Calculated properties

InTi3S6 (P-3m1)
functional: r2SCAN+rVV10
crystal density: 3.80 g/cm³

MnPd₃Zn₄ (P4/mmm)
functional: DFT-r2SCAN
remark: elastically unstable
crystal density: 9.40 g/cm³

Sc₈AlC₄ (I4/m)
functional: DFT-r2SCAN
crystal density: 3.23 g/cm³

Pr₂Cr₃Co₁₄ (R3̄m)
functional: DFT-r2SCAN
crystal density: 8.18 g/cm³

Sr₂MgNi₄Sn₃ (P4̄m2)
functional: DFT-r2SCAN
crystal density: 6.38 g/cm³

LaPdPtIn₂ (P4/nmm)
functional: DFT-r2SCAN
crystal density: 9.74 g/cm³

GaSbF₆ (C2/m)
functional: DFT-r2SCAN
crystal density: 4.11 g/cm³

Sn₄GeS₅ (I4)
functional: DFT-r2SCAN
crystal density: 4.86 g/cm³

Ba2Pd3Ga4Ge (P-4m2)
functional: DFT-r2SCAN
crystal density: 7.29 g/cm³

Ba₂Cr₂OSe₂F₂ (I4/mmm)
functional: DFT-r2SCAN
crystal density: 5.63 g/cm³

Na2NbF6 (P42/mnm)
functional: DFT-r2SCAN
crystal density: 3.27 g/cm³

La2RhPd3Sb4 (P-4m2)
functional: DFT-r2SCAN
crystal density: 8.67 g/cm³

AgCN (R3m)
functional: r2SCAN+rVV10
remark: elastically unstable
crystal density: 4.43 g/cm³
observed: density 3.95 g/cm³ (given as specific gravity)

CePdGa₃ (Cmcm)
functional: DFT-r2SCAN
crystal density: 7.83 g/cm³

In₆Ga₇ (R3̄m)
functional: DFT-r2SCAN
crystal density: 6.84 g/cm³

P₃BrCl₁₄ (I4/m)
functional: r2SCAN+rVV10
crystal density: 2.45 g/cm³